First-principles data

According to r²SCAN, SnS with 10^18.75 sodium dopant atoms per cubic centimetre, synthesized at 480 °C with the anion share set to 1 (remark: in holes, at the solubility limit) has a log10 of the doping limit in cm⁻³ of 20.45.
At the r²SCAN level, the 4H polytype of SiC containing 10^17.8 Al dopant atoms/cm³ after growth at 1200 °C with anion share 1 (remark: in holes, at the solubility limit) shows a log10 of the doping limit in cm⁻³ of 18.59.
According to HSE (33% exact exchange) defect energies in mass action, GaSb with 10^19.6 zinc dopant atoms per cubic centimetre, synthesized at 600 °C with the anion share set to 0.5 (remark: in holes, at the solubility limit) has a log10 of the doping limit in cm⁻³ of 20.44.